{"compound": "RuTa2O7F", "space_group": "Cmmm", "system": "T/K = 300", "method": "r2SCAN meta-GGA", "cubic-to-harmonic force ratio in percent at classical thermal displacements": 13, "four-phonon scattering as a percentage of all scattering of heat-carrying phonons": 8, "coherences' conductivity κ_C as a percentage of total lattice thermal conductivity": 4}
{"compound": "Ca2ZnBi2", "space_group": "Cmc21", "method": "r²SCAN + spin-orbit coupling", "remark": "The undoped crystal's own electrons and holes change the coefficient by 10 μV/K or more up to 10¹⁹ per cm³ at 300 K, up to 10²⁰ at 600 K and up to 10²⁰ at 900 K, and the second set's often at heavier doping and lower temperature too. Those values, of which some even have their sign reversed, hang on the overlap, and on giving electrons and holes the same relaxation time. r2SCAN can close a real gap. HSE06 gives these bands no gap", "undoped a-axis Seebeck coefficient at 300 K [uV/K]": -51, "undoped a-axis Seebeck coefficient at 600 K [uV/K]": -75, "undoped a-axis Seebeck coefficient at 900 K [uV/K]": -86, "intrinsic S_bb(300 K) [uV/K]": 25, "intrinsic S_bb(600 K) [uV/K]": 53, "intrinsic S_bb(900 K) [uV/K]": 70}
{"compound": "Gd3InO6", "space_group": "R-3", "method": "r2SCAN meta-GGA", "avg. on-site spring constant k of Gd [N/m]": 239, "avg. on-site spring constant k of In [N/m]": 258, "avg. on-site spring constant k of O [N/m]": 155}
{"compound": "ZnGeAs2", "space_group": "P-4m2", "system": "T/K = 600", "method": "r2SCAN meta-GGA", "cutoff frequency for 50% of the phonon heat transport in 100 nm grains [cm^-1]": 71, "cutoff frequency for 90% of the phonon heat transport in 100 nm grains [cm^-1]": 141}